BLYP run on TiW₄ (space group I4/m, tetragonal), (101) surface, 8.6-Å-thick slab (remark: doubtful: it includes the strain energy of another functional's geometry) finished: surface energy = 2.6 J m⁻²
PET-OMat-S (machine-learned potential) run on Sr₂Mn₃As₂O₂ (space group I4/mmm, tetragonal), (100) surface, 3.9-Å-thick slab finished: surface energy = 0.8 J m⁻²
PET-OMat-S (machine-learned potential) run on Y₂ZnSn (space group P2₁/m, monoclinic), (010) surface, 8.4-Å-thick slab finished: surface energy = 1.0 J m⁻²
r²SCAN run on LiOsF₆ (space group R3̄, rhombohedral), (101̄0) surface, 4.6-Å-thick slab finished: surface energy = 0.2 J m⁻²